Computed values

1. disilicon dinitride oxide (010) on top of aluminum tantalate (010): r2SCAN+rVV10 with HSE06 band edges valence band discontinuity ΔE<sub>v</sub> (positive if higher in the film) 1.49 eV, conduction band discontinuity ΔE<sub>c</sub> (positive if higher in the film) 3.16 eV
2. Fm-3m AgCl(100) on R-3 CaSnO3(0001): r2SCAN+rVV10 with HSE06 band edges valence band discontinuity ΔE<sub>v</sub> (positive if higher in the film) 1.74 eV, conduction band discontinuity ΔE<sub>c</sub> (positive if higher in the film) -0.701 eV
3. titanium carbide (100)/zirconium silicate (110) contact: r2SCAN+rVV10 with HSE06 band edges (remark: this method failed a lab check: a barrier's change between two metals on one substrate) n-SBH 2.08 eV, p-SBH 4.41 eV
4. SnLiSe<sub>2</sub> [P-1]: DFT (r2SCAN) net spin moment 0.00 Bohr magnetons per atom
5. zinc selenide (100) on top of Sr<sub>3</sub>P<sub>4</sub>(110): r2SCAN+rVV10 with HSE06 band edges valence band discontinuity ΔE<sub>v</sub> (positive if higher in the film) -0.0864 eV, conduction band discontinuity ΔE<sub>c</sub> (positive if higher in the film) 0.754 eV
6. potassium lutetium sulfide (10-14) with a gold(110) overlayer, fit 2: r2SCAN+rVV10 d<sub>min</sub> (film–substrate) 2.45 Å, interfacial dipole 1.75 eV
7. cadmium telluride (110) with a barium telluride (100) overlayer: r2SCAN+rVV10 work of separation 0.291 J m-2, d<sub>min</sub> (film–substrate) 2.95 Å, interfacial dipole -1.09 eV
8. Ga4SbAs3 [P-43m]: r2SCAN+rVV10 calculated minimum direct band gap 0.46 eV, calculated E<sub>g</sub>^SOC 0.32 eV; vs observed: GaAs0.75Sb0.25 (alloy, F-43m): band gap 1.08 eV (film, 300 K, photoemission)
9. In0.25Ga0.75N/Al0.375Ga0.625N on ZnO(0001): HSE06 + SOC (remark: this method failed a lab check: barrier for holes) valence band discontinuity ΔE<sub>v</sub> (positive if higher in the first layer) 0.351 eV
10. lanthanum fluoride selenide (10-10) with an AgLaOS(001) overlayer: r2SCAN+rVV10 work of separation 1.56 J m-2, d<sub>min</sub> (film–substrate) 2.63 Å, interfacial dipole 0.323 eV
11. BaAg<sub>2</sub>(011) with a Ti<sub>2</sub>GaC(10-10) overlayer: r2SCAN+rVV10 work of separation 1.27 J m-2, d<sub>min</sub> (film–substrate) 2.63 Å, contact potential 1.67 eV
12. Sb<sub>2</sub>Te(0001)/CaGeN<sub>2</sub>(110) contact: r2SCAN+rVV10 with HSE06 band edges (remark: this method failed a lab check: a barrier's change between two metals on one substrate) n-SBH 2.17 eV, p-SBH 1.84 eV
13. I4/mmm Na4OI2(001) on Pnma GeS(100): r2SCAN+rVV10 with HSE06 band edges valence band discontinuity ΔE<sub>v</sub> (positive if higher in the film) -0.439 eV, conduction band discontinuity ΔE<sub>c</sub> (positive if higher in the film) 1.60 eV
14. Immm Rb2PtS2(001) on R-3c Al2O3(11-23): r2SCAN+rVV10 work of separation 0.858 J m-2, d<sub>min</sub> (film–substrate) 2.44 Å, interfacial dipole -3.18 eV
15. gallium selenide (0001) [P6<sub>3</sub>/mmc] with a tantalum diboride (0001) overlayer, fit 2: r2SCAN+rVV10 d<sub>min</sub> (film–substrate) 2.52 Å, interfacial dipole -0.0598 eV
16. Fm-3m Rh(111) on Cmcm InBr(010), fit 2: r2SCAN+rVV10 d<sub>min</sub> (film–substrate) 2.57 Å, interfacial dipole 1.52 eV
17. SrCuAs(0001) with a gallium phosphide (111)B overlayer: r2SCAN+rVV10 work of separation 1.62 J m-2, d<sub>min</sub> (film–substrate) 2.62 Å, interfacial dipole 2.45 eV
18. hexagonal boron nitride (0001) with a Ca<sub>2</sub>PI(0001) overlayer: r2SCAN+rVV10 work of separation 0.160 J m-2, d<sub>min</sub> (film–substrate) 3.76 Å, interfacial dipole 0.0914 eV
19. copper gallium oxide (01-12) with a platinum(100) overlayer: r2SCAN+rVV10 (remark: this method failed a lab check: work of separation) work of separation 1.78 J m-2
20. Fm-3m CaF2(111) on P4/nmm SnO(001), fit 2: r2SCAN+rVV10 work of separation 0.195 J m-2, d<sub>min</sub> (film–substrate) 3.30 Å, interfacial dipole -0.0805 eV
21. gallium antimonide (111)A with a magnesium titanate (0001) overlayer: r2SCAN+rVV10 work of separation 0.871 J m-2, d<sub>min</sub> (film–substrate) 2.07 Å, interfacial dipole -2.06 eV
22. Pnnm InS(101) on I-42m Cu2ZnSiTe4(103): r2SCAN+rVV10 work of separation 0.495 J m-2, d<sub>min</sub> (film–substrate) 2.20 Å, interfacial dipole 0.143 eV
23. Ni(001) on Zr-ended SrZrO3(101) (orthorhombic perovskite structure): r2SCAN+rVV10 (remark: this method failed a lab check: a work of adhesion's change between two substrates) work of separation 1.64 J m-2, adhesion work (no more than twice the surface energy of the metal) 1.64 J m-2, contact angle 116 deg
24. hexagonal molybdenum disulfide (0001) with a sodium antimonide (0001) overlayer: r2SCAN+rVV10 work of separation 0.405 J m-2, d<sub>min</sub> (film–substrate) 2.97 Å, interfacial dipole -1.44 eV